DFT results

formula  symmetry  functional  remark  formation energy referenced to the F-43m phases of InSb and InN [meV/atom]
In4Sb3N  P-43m  HISS  doubtful: it includes the strain energy of another functional's geometry  259.2